Task: estimate the ωB97X-D3(BJ) result for the reactant complex of the gas-phase ligand exchange YCp3 + AlCl3 → YCp2Cl + AlCpCl2 (singlet).
Answer: molar entropy at 298 K and 1 bar referenced to the isolated reactants -167.0 J/(mol K) and Hirshfeld group charge Q of the atoms originating from the first reactant 0.38 e

Task: estimate the ωB97X-D3(BJ) result for the product complex of the gas-phase protolysis Sb(N(CH3)2)3 + HCOOH → Sb(N(CH3)2)2(HCOO) + HN(CH3)2 (multiplicity = 1).
Answer: molar entropy at 298 K and 1 bar referenced to the isolated reactants -152.3 J/(mol K) and Hirshfeld group charge Q of the atoms originating from the first reactant 0.18 e

Task: estimate the ωB97X-D3(BJ) result for the reactant complex for gas-phase oxidative addition of HI to Mo(C6H6)(CO)2 to give MoH(C6H6)I(CO)2 (multiplicity = 1).
Answer: molar entropy at 298 K and 1 bar referenced to the isolated reactants -132.5 J/(mol K) and Hirshfeld group charge Q of the atoms originating from the first reactant -0.16 e

Task: estimate the ωB97X-D3(BJ) result for the pre-reactive complex for the protonolysis reaction Nb(OH)Cl4 + H2O → Nb(OH)2Cl3 + HCl in the gas phase (multiplicity = 1).
Answer: molar entropy at 298 K and 1 bar referenced to the isolated reactants -138.7 J/(mol K) and Hirshfeld group charge Q of the atoms originating from the first reactant -0.19 e

Task: estimate the ωB97X-D3(BJ) result for the product complex of the gas-phase protolysis Rh(EtCp)(chd) + HCl → Rh(chd)Cl + EtCpH (singlet; EtCpH: 1-ethylcyclopentadiene, chd: 1,3-cyclohexadiene).
Answer: molar entropy at 298 K and 1 bar referenced to the isolated reactants -156.7 J/(mol K) and Hirshfeld group charge Q of the atoms originating from the first reactant 0.32 e

Task: estimate the ωB97X-D3(BJ) result for the product complex of the gas-phase protolysis MoF6 + CH3C(O)OH → Mo(CH3C(O)O)F5 + HF (singlet).
Answer: molar entropy at 298 K and 1 bar referenced to the isolated reactants -152.5 J/(mol K) and Hirshfeld group charge Q of the atoms originating from the first reactant -0.09 e

Task: estimate the ωB97X-D3(BJ) result for an intermediate of the gas-phase reaction Ru(C2H5)Cp(CO)2 + HOSiH2OSiH2OH → Ru(OSiH2OSiH2OH)Cp(CO)2 + C2H6 (singlet, whose only reacting bonds are the old Ru-C and the old H-O and the new H-C; path: proton relay through the neighboring OH; second reactant: a molecular model of a pair of neighbouring silanols; surface modeled: silica).
Answer: molar entropy at 298 K and 1 bar referenced to the isolated reactants -195.4 J/(mol K), length of the extra ruthenium-hydrogen bond connecting the two reaction partners 1.85 angstrom, Ru-H MBO (additional reactant–reactant bond) 0.20 and Hirshfeld group charge Q of the atoms originating from the first reactant 0.71 e

Q: What does ωB97X-D3(BJ) give for an intermediate in the gas-phase exchange of ligands between MoO2Br2 and TiCl4 to give MoO2BrCl and TiBrCl3 (singlet, whose only reacting bonds are the old Mo-Br and the new Mo-Cl, off the path)?
A: The molar entropy at 298 K and 1 bar referenced to the isolated reactants is -169.8 J/(mol K), the length of the extra molybdenum-chlorine bond connecting the two reaction partners is 3.23 angstrom, the Mo-Cl MBO (additional reactant–reactant bond) is 0.15, the length of the extra oxygen-titanium bond connecting the two reaction partners is 1.76 angstrom, the O-Ti MBO (additional reactant–reactant bond) is 1.03 and the Hirshfeld group charge Q of the atoms originating from the first reactant is 0.01 e.

Q: What does ωB97X-D3(BJ) give for the post-reaction complex of the gas-phase ligand exchange TaI5 + Al(N(CH3)2)3 → Ta(N(CH3)2)I4 + Al(N(CH3)2)2I (multiplicity = 1)?
A: The molar entropy at 298 K and 1 bar referenced to the isolated reactants is -170.0 J/(mol K), the length of the extra iodine-aluminum bond connecting the two reaction partners is 2.77 angstrom, the I-Al MBO (additional reactant–reactant bond) is 0.51 and the Hirshfeld group charge Q of the atoms originating from the first reactant is -0.03 e.

Task: estimate the ωB97X-D3(BJ) result for the product complex of the gas-phase ligand exchange PtH2(MeCp)(CH3) + AlH3 → PtH3(MeCp) + AlH2(CH3) (multiplicity = 1).
Answer: molar entropy at 298 K and 1 bar referenced to the isolated reactants -142.9 J/(mol K), length of the extra platinum-aluminum bond connecting the two reaction partners 2.75 angstrom, Pt-Al MBO (additional reactant–reactant bond) 0.35 and Hirshfeld group charge Q of the atoms originating from the first reactant 0.16 e

Q: What does ωB97X-D3(BJ) give for the reactant complex of the gas-phase oxygen transfer IrCl3 + N2O → IrOCl3 + N2 (triplet state)?
A: The molar entropy at 298 K and 1 bar referenced to the isolated reactants is -134.0 J/(mol K), the Hirshfeld group charge Q of the atoms originating from the first reactant is -0.19 e and the net spin population on the first reactant fragment is 1.99.

Task: estimate the ωB97X-D3(BJ) result for the reactant complex of the gas-phase reaction Ir(Me-amd)(CO)2 + SiH2Cl2 → IrH(Me-amd)(SiHCl2)(CO)2 (oxidative addition) (singlet; Me-amd: N,N'-dimethylacetamidinate).
Answer: molar entropy at 298 K and 1 bar referenced to the isolated reactants -168.6 J/(mol K) and Hirshfeld group charge Q of the atoms originating from the first reactant 0.08 e

Task: estimate the ωB97X-D3(BJ) result for the pre-reactive complex for the protonolysis reaction In(CH3)3 + CH3CH2OH → In(CH3CH2O)(CH3)2 + CH4 in the gas phase (multiplicity = 1).
Answer: molar entropy at 298 K and 1 bar referenced to the isolated reactants -160.9 J/(mol K) and Hirshfeld group charge Q of the atoms originating from the first reactant -0.20 e

Task: estimate the ωB97X-D3(BJ) result for the product complex of the gas-phase protolysis Nb((CH3)3CN)(N(CH3)2)3 + H2O2 → Nb((CH3)3CN)(N(CH3)2)2(OOH) + HN(CH3)2 (singlet).
Answer: molar entropy at 298 K and 1 bar referenced to the isolated reactants -162.5 J/(mol K), length of the extra nitrogen-hydrogen bond connecting the two reaction partners 1.66 angstrom, N-H MBO (additional reactant–reactant bond) 0.15 and Hirshfeld group charge Q of the atoms originating from the first reactant 0.20 e

Q: What does ωB97X-D3(BJ) give for the post-reaction complex of the ligand exchange TaHI4 + AlH3 → TaH2I3 + AlH2I in the gas phase (multiplicity = 1)?
A: The molar entropy at 298 K and 1 bar referenced to the isolated reactants is -150.0 J/(mol K), the length of the extra tantalum-aluminum bond connecting the two reaction partners is 2.88 angstrom, the Ta-Al MBO (additional reactant–reactant bond) is 0.34, the length of the extra tantalum-hydrogen bond connecting the two reaction partners is 1.82 angstrom, the Ta-H MBO (additional reactant–reactant bond) is 0.58 and the length of the extra iodine-aluminum bond connecting the two reaction partners is 2.59 angstrom.

Q: What does ωB97X-D3(BJ) give for the reactant complex of the gas-phase protolysis PtClF(CO)2 + HF → PtF2(CO)2 + HCl (singlet)?
A: The molar entropy at 298 K and 1 bar referenced to the isolated reactants is -123.3 J/(mol K) and the Hirshfeld group charge Q of the atoms originating from the first reactant is 0.13 e.